Calculated properties

compound & space group & theory & density of states within about 0.4 eV of the Fermi level [states/eV per atom] \\
\hline
Al₄AsGa₄N₇ & #8 & GGA-PBEsol & 0.044 \\